Calculated properties

According to DFT (r2SCAN), Sc2TeS2(111) surface (Fddd) has a surface formation energy of 0.49 J/m².
According to DFT (r2SCAN), ZrGeO4 (I4_1/a) has a r2SCAN phonon thermal conductivity in the a direction at 300 K from Boltzmann transport theory of 15.13 W/m·K, a component of the lattice thermal conductivity tensor along b at 300 K (DFT-r2SCAN, BTE) of 15.13 W/m·K, a phonon thermal conductivity along the c axis at 300 K from r2SCAN Boltzmann transport calculations of 9.51 W/m·K, a phonon mean-free-path at a normalised accumulated thermal conductivity of 0.5 at 300 K (Peierls–Boltzmann equation, r²SCAN) of 33.5 nm, a Tr(κL)/3 of the isotopically pure material at 300 K (BTE, r2SCAN functional) of 13.56 W/m·K and a r2SCAN BTE 4ph share of heat-carrying phonon scattering at T = 300 K of 2.1 %.
At the r2SCAN, from the optical spectrum level, Ga3Ta (I4/mmm) shows a plasma frequency of the Drude term of 2.49 eV.
At the derived from displacements and Berry phases for the dielectric response (r2SCAN) level, InGdO3 (Pnma) shows a lowest polar transverse optical phonon frequency ωTO of 84 cm-1.
At the r2SCAN+rVV10 level, TlGe3SbTe5 (R3m) shows a theoretical density of 6.69 g/cc, a formation energy ΔEcp relative to the most competing phases of 26 meV atom⁻¹ and an E_coh per atom of 3.10 eV atom⁻¹.
At the DFT (r2SCAN) level, Sn3Mg5K2 (I4/mmm) shows a luminous transmittance in daylight (10 nm film) of 15 %, a LSPR quality factor −ε′/ε″ (λ = 633 nm) of 0.00, a reflectance (633 nm) of 53 %, a polarization-dependent reflectance difference (633 nm) of 6 points, an imaginary part of the interband dielectric function averaged over 800–2500 nm of 6.2 and an average 700–1350 nm optical absorption per particle volume for a small spherical nanoparticle in water of 1.83 μm² per μm³.
At the PBE0 level, SnTi3O8 (Cmmm) shows a calculated minimum direct band gap of 4.18 eV, a theoretical density of 5.04 g/cc and a formation energy ΔEcp relative to the most competing phases of 47 meV atom⁻¹.
According to Ziman's formula (on r2SCAN's electron-phonon coupling, with PBEsol's spin-orbit correction), SnGa3Ba2 (P3m1) (spin-orbit: if heavy) has a temperature coefficient of the phonon-limited resistivity at 300 K (r2SCAN, with any spin-orbit correction) of 0.345 % per K.
According to r2SCAN+U+rVV10, V3Si2O8 (Cmce) has a largest local moment of 1.93 Bohr magnetons, a saturation magnetic polarisation Js of 0.00 T and an E(lowest non-FM order) − E(FM) of -97 meV per magnetic atom.
At the DFT (r2SCAN) level, CoFe3Nb2(10-10) surface (P6_3/mmc) shows a surface formation energy of 2.57 J/m².
At the Boltzmann equation in r2SCAN+rVV10, with Ag's mass set to 54 level, In5AgSe8 (P-42m) (temperature: 300, mass of: Ag, mass: 54.0) shows a Tr(κph)/3 at T = 300 K from the phonon Boltzmann equation at the r2SCAN level, with one atomic species assigned a different mass of 2.20 W/m·K, a lattice thermal conductivity along the most conductive direction at 300 K (BTE, r2SCAN, atomic mass of one element changed) of 2.73 W/m·K, a lattice thermal conductivity along the least conductive direction at 300 K (BTE, r2SCAN, one element's atomic mass modified) of 1.12 W/m·K, a κL,max/κL,min at 300 K (r²SCAN, BTE, mass of one element modified) of 2.44, a mean phonon thermal conductivity of the isotopically pure crystal at 300 K from the Boltzmann transport equation in r2SCAN, with the mass of one element altered of 2.22 W/m·K and an average phonon linewidth-to-frequency ratio at 300 K from the r2SCAN Boltzmann transport equation with the mass of one element modified of 1.89 %.
According to hybrid DFT (HSE06), PtAsP (P213) has a calculated minimum direct band gap of 1.82 eV and a calculated band gap in the presence of spin-orbit coupling of 1.16 eV.
At the AMSET without the carriers' screening of phonons (r2SCAN's bands fitted to HSE06's, with spin-orbit coupling) level, InZn2NaTe4 (I-42m) shows a POP share of the total hole scattering rate at 600 K (pure crystal) of 94 %, a ratio of the maximum p-type power factor along the best axis to the worst-axis power factor at the same carrier concentration (AMSET, 600 K) of 1.0, a p-type PF_max (AMSET, best axis, 600 K) of 10.4 μW/(cm K²), a p-type conductivity at p = 10¹⁹ cm⁻³ and 600 K (AMSET) of 25 S/cm and a hole drift mobility μ computed using AMSET at a carrier density of 10¹⁹ cm⁻³ and 600 K of 15 cm²/Vs.
According to hybrid DFT (HSE06), AlSr3P3 (Cmce) has a calculated minimum direct band gap of 1.79 eV and a calculated band gap in the presence of spin-orbit coupling of 1.79 eV.
At the DFT (r2SCAN) level, Nd2SnI2 (R-3m) shows a formation energy from the elements of -1.36 eV atom⁻¹.
At the DFT (r2SCAN) level, Ti2AlO5(20-3) surface (C2/m) shows a surface formation energy of 0.88 J/m².
At the r2SCAN+rVV10 level, W2SnO8 (C2/c) shows a net spin moment of 0.00 μ_B/atom.
At the AMSET without the carriers' screening of phonons (r2SCAN's bands fitted to HSE06's, with spin-orbit coupling) level, Sn2Rb2O3 (I2_13) shows a ratio of POP to total scattering rate for electrons in the pristine crystal at T = 900 K of 99 %, a ratio of the maximum n-type power factor along the best axis to the worst-axis power factor at the same carrier concentration (AMSET, 900 K) of 1.0, a maximum n-type power factor along the best axis at 900 K (AMSET) of 9.8 μW/(cm K²), an electrical conductivity at an electron concentration of 10¹⁹ cm⁻³ and 900 K (AMSET) of 9 S/cm and a μe (n = 10¹⁹ cm⁻³, 900 K, AMSET) of 5 cm²/Vs.
Measurements on GaP (F-43m) find a thermal conductivity of 0.77 W/(cm K) (cubic, 300 K) and a thermal conductivity of 75.2 W/(m K) (300 K). At the Boltzmann equation in PET-MAD, on a structure that the potential relaxed and DFT didn't level, zinc-blende GaP (F-43m) (temperature: 300) shows a relative coherence contribution to the lattice thermal conductivity at 300 K (BTE, machine-learned potential) of 0.70 %, a relative contribution of four-phonon processes to the scattering of heat-carrying modes at 300 K, from the Boltzmann transport equation with a machine-learned potential of 19.5 %, a cutoff MFP giving half of the total lattice thermal conductivity at 300 K by the BTE with a machine-learned force field of 613.4 nm, a 300 K lattice thermal conductivity (LTC) along a from the Peierls–Boltzmann equation using a machine-learned potential of 88.39 W/m·K, a κ_lat along the b axis at 300 K from the phonon Boltzmann equation with a machine-learned potential of 88.39 W/m·K and a phonon thermal conductivity along the c axis at 300 K from the BTE with an ML potential of 88.39 W/m·K.
According to DFT (r2SCAN), Ga4SrO7 (C2/c) has a r2SCAN phonon thermal conductivity in the a direction at 300 K from Boltzmann transport theory of 4.41 W/m·K, a component of the lattice thermal conductivity tensor along b at 300 K (DFT-r2SCAN, BTE) of 3.85 W/m·K, a phonon thermal conductivity along the c axis at 300 K from r2SCAN Boltzmann transport calculations of 6.34 W/m·K, a phonon mean-free-path at a normalised accumulated thermal conductivity of 0.5 at 300 K (Peierls–Boltzmann equation, r²SCAN) of 36.5 nm, a Tr(κL)/3 of the isotopically pure material at 300 K (BTE, r2SCAN functional) of 4.90 W/m·K and a r2SCAN BTE 4ph share of heat-carrying phonon scattering at T = 300 K of 11.7 %.
At the DFT (r2SCAN) level, Ni2B (Pnma) shows a net spin moment of 0.00 μ_B/atom.
According to DFT (r2SCAN), GaZn2NaSe4 (I-42m) has a shear modulus of elasticity of 18 GPa and a Young's modulus E of 47 GPa.
According to r2SCAN+U+rVV10, NiSO4 (Cmcm) has an incompressibility of 99 GPa.
According to DFT (r2SCAN), BaNa2SiS4 (I-42m) has an average volume per atom of 24.6 Å³/atom.